Computed values

Q: What does r2SCAN + spin-orbit coupling give for cubic Cs<sub>2</sub>MnGeCl<sub>6</sub> [#225]?
A: The orbital moments (spins along [1 1 −1], Mn) is 0.005 μB and the orbital moments (spins along [1 −1 0], Mn) is 0.005 μB.

Q: What does r2SCAN + spin-orbit coupling give for orthorhombic CrNi<sub>2</sub>Ir [#25]?
A: The orbital moments (spins along b, Cr) is 0.010 μB.

Task: estimate the r2SCAN + spin-orbit coupling result for tetragonal Zr<sub>2</sub>FeCo [#123].
Answer: orbital moments (spins along c, Zr) -0.017 μB, orbital moments (spins along c, Fe) 0.028 μB, orbital moments (spins along a, Zr) -0.017 μB and orbital moments (spins along a, Fe) 0.028 μB

Task: estimate the r2SCAN + spin-orbit coupling result for HfTi2Bi [P4/mmm].
Answer: orbital moments (spins along c, Ti) -0.027 μB and orbital moments (spins along a, Ti) -0.039 μB

Q: What does r2SCAN + spin-orbit coupling give for hexagonal MoBr<sub>3</sub> [#193]?
A: The orbital moments (spins along c, Mo) is -0.012 μB and the orbital moments (spins along a, Mo) is -0.011 μB.

Q: What does r2SCAN + spin-orbit coupling give for orthorhombic La<sub>2</sub>FeC [#71]?
A: The orbital moments (spins along [−0.86 0 1], Fe) is 0.031 μB.

Task: estimate the r2SCAN + spin-orbit coupling result for orthorhombic HfCrSi [#62].
Answer: orbital moments (spins along a, Si) -0.002 μB, orbital moments (spins along c, Hf) -0.020 μB and orbital moments (spins along c, Si) 0.002 μB

Q: What does r2SCAN + spin-orbit coupling give for orthorhombic Hf<sub>2</sub>Fe<sub>3</sub>Ga<sub>4</sub> [#69]?
A: The orbital moments (spins along c, Ga) is 0.003 μB, the orbital moments (spins along b, Hf) is -0.031 μB and the orbital moments (spins along b, Ga) is -0.005 μB.

Q: What does r2SCAN + spin-orbit coupling give for FeO(SO4) [C2/c]?
A: The orbital moments (spins along [1 0 0.42], Fe) is 0.005 μB and the orbital moments (spins along b, Fe) is 0.011 μB.

Task: estimate the r2SCAN + spin-orbit coupling result for triclinic CsRb<sub>2</sub>CrF<sub>6</sub> [#2].
Answer: orbital moments (spins along [1 −0.11 0.24], Cr) -0.025 μB and orbital moments (spins along [−0.40 1 −0.09], Cr) -0.025 μB

Task: estimate the r2SCAN + spin-orbit coupling result for tetragonal CrMnGa [#107].
Answer: orbital moments (spins along c, Cr) -0.017 μB, orbital moments (spins along c, Mn) 0.013 μB, orbital moments (spins along c, Ga) -0.004 μB, orbital moments (spins along a, Cr) -0.016 μB, orbital moments (spins along a, Mn) 0.011 μB and orbital moments (spins along a, Ga) -0.001 μB

Q: What does r2SCAN + spin-orbit coupling give for orthorhombic Sr<sub>2</sub>NiRh [#38]?
A: The orbital moments (spins along a, Rh) is 0.027 μB and the orbital moments (spins along b, Rh) is 0.021 μB.

Task: estimate the r2SCAN + spin-orbit coupling result for orthorhombic LaNi<sub>4</sub>Rh [#65].
Answer: orbital moments (spins along c, La) -0.007 μB, orbital moments (spins along c, Rh) 0.032 μB, orbital moments (spins along a, La) -0.007 μB and orbital moments (spins along a, Rh) 0.032 μB

Task: estimate the r2SCAN + spin-orbit coupling result for hexagonal LaNi<sub>2</sub>Pd<sub>3</sub> [#191].
Answer: orbital moments (spins along c, La) -0.011 μB, orbital moments (spins along c, Pd) 0.014 μB and orbital moments (spins along a, Pd) 0.015 μB

Task: estimate the r2SCAN + spin-orbit coupling result for VPO4·H2O [C2/c].
Answer: orbital moments (spins along [1 0 −0.57], V) -0.037 μB

Q: What does r2SCAN + spin-orbit coupling give for rhombohedral V<sub>2</sub>Cr<sub>2</sub>Al [#166]?
A: The orbital moments (spins along c, Cr) is -0.007 μB and the orbital moments (spins along a, Cr) is -0.013 μB.